DFT results

Within r2SCAN+rVV10, cubic Ar(100)/tetragonal RbAlF4(001) is found to have a separation work of 0.0632 J/m², a shortest nearest-neighbour distance across the interface of 3.88 Å and an interfacial dipole of -0.0160 eV.
tetragonal YSi2(103)/orthorhombic BaGeO3(001) was studied in r2SCAN+rVV10 (remark: this method failed a lab check: work of separation), where its separation work equals 0.679 J/m².
Within r2SCAN+rVV10, δ-Ni2Si(001)/orthorhombic MoO3(100) (remark: this method failed a lab check: work of separation) is found to have a separation work of 1.55 J/m².
Within r2SCAN+rVV10, tetragonal KAgO(101)/tetragonal SnO2(101) is found to have a separation work of 1.03 J/m², a shortest nearest-neighbour distance across the interface of 2.00 Å and an interfacial dipole of -2.82 eV.
Within r2SCAN+rVV10, P-3m1 Nd2O2Se(0001) on P63/mmc MoTe2(0001) is found to have a separation work of 0.382 J/m², a shortest nearest-neighbour distance across the interface of 3.15 Å and an interfacial dipole of -0.195 eV.
Within r2SCAN+rVV10 with HSE06 band edges, P63/mmc Pt2Si3(0001) on Fd-3m Ge(111) (remark: this method failed a lab check: a barrier's change between two metals on one substrate) is found to have an electron injection barrier of 0.810 eV and a hole injection barrier of -0.139 eV.
Within HSE06 with r2SCAN's spin-orbit shift, a vertical WTeS/MoTeSe heterostructure of monolayers is found to have a computed Eg(MoTeSe) of 1.59 eV and a computed Eg(WTeS) of 1.65 eV.
wurtz-stannite AgCd2GaS4(100)/cubic ScPdSb(110) was studied in r2SCAN+rVV10 with HSE06 band edges, where its valence band step from ScPdSb to AgCd2GaS4 equals -1.74 eV and its conduction band step from ScPdSb to AgCd2GaS4 equals 0.0821 eV.
Within r2SCAN+rVV10, orthorhombic CaAg(111)/fcc Cu(110), coincidence cell 2 is found to have a separation work of 2.22 J/m², a shortest nearest-neighbour distance across the interface of 2.53 Å and a ΔΦ (CaAg relative to Cu) of -1.40 eV.
Within r2SCAN+rVV10 with HSE06 band edges, tetragonal Pb2ZrTiO6(110) [perovskite (100)]/cubic PbS(100) is found to have a valence band step from PbS to Pb2ZrTiO6 of -1.74 eV.
hexagonal Nb2AlC(0001)/cubic TaN(100), coincidence cell 2 was studied in r2SCAN+rVV10, where its separation work equals 3.73 J/m², its shortest nearest-neighbour distance across the interface equals 2.11 Å and its ΔΦ (Nb2AlC relative to TaN) equals 1.68 eV.
fcc Pt(110)/tetragonal AgAlS2(101) was studied in r2SCAN+rVV10, where its shortest nearest-neighbour distance across the interface equals 2.25 Å and its interfacial dipole equals -0.239 eV.
P63/mmc V2AlC(0001) on I-42d MgGeAs2(001) was studied in r2SCAN+rVV10 with HSE06 band edges (remark: this method failed a lab check: a barrier's change between two metals on one substrate), where its electron injection barrier equals 1.20 eV and its hole injection barrier equals 0.311 eV.
the uranium scandium carbide USc5C5 (#12) was studied in r2SCAN+rVV10, where its r2SCAN+rVV10 work of adhesion Wad with Cu(111) equals 2.44 J/m² and its Wad/W_coh with Cu(111) (r²SCAN+rVV10) equals 0.656.
L10 MnPt(110)/monoclinic Zn3Mo2O9(001) was studied in r2SCAN+rVV10 with HSE06 band edges (remark: this method failed a lab check: a barrier's change between two metals on one substrate), where its electron injection barrier equals 1.28 eV and its hole injection barrier equals 3.12 eV.
rhombohedral ZnTiO3(10-14)/tetragonal CuGaS2(110) was studied in r2SCAN+rVV10 with HSE06 band edges, where its valence band step from CuGaS2 to ZnTiO3 equals -2.77 eV and its conduction band step from CuGaS2 to ZnTiO3 equals -0.192 eV.
orthorhombic SiSe2(010)/cubic TiCoSb(110), coincidence cell 2 was studied in r2SCAN+rVV10 with HSE06 band edges, where its valence band step from TiCoSb to SiSe2 equals -1.31 eV and its conduction band step from TiCoSb to SiSe2 equals -0.0556 eV.
Ru3La deposited on a-HfO2 was studied in r2SCAN with HSE06 band edges (remark: a learned potential made the glass; doubtful), where its hole injection barrier equals 4.37 eV.
cubic Pd3Sn(110)/rhombohedral Bi(0001) was studied in r2SCAN+rVV10, where its separation work equals 2.04 J/m², its shortest nearest-neighbour distance across the interface equals 2.78 Å and its ΔΦ (Pd3Sn relative to Bi) equals 0.195 eV.
C2/m Al2O3(100) on P42/mnm TiO2(100) was studied in r2SCAN+rVV10 with HSE06 band edges, where its valence band step from TiO2 to Al2O3 equals -0.0346 eV and its conduction band step from TiO2 to Al2O3 equals 3.23 eV.
Within r2SCAN+rVV10, fcc Pt(100)/cubic SrTiO3(100), coincidence cell 4 is found to have a shortest nearest-neighbour distance across the interface of 2.07 Å and an interfacial dipole of 1.13 eV.
monoclinic Nb2Se(001)/trigonal ZrS2(0001) was studied in r2SCAN+rVV10 (remark: this method failed a lab check: work of separation), where its separation work equals 0.791 J/m².
Within r2SCAN+rVV10 with HSE06 band edges, P21/m ZrSe3(001) on P42/nmc ZrO2(001) is found to have a valence band step from ZrO2 to ZrSe3 of 2.83 eV and a conduction band step from ZrO2 to ZrSe3 of -1.92 eV.
Within r²SCAN, double perovskite Ba2InSbO6 is found to have a computed bandgap energy of 1.66 eV.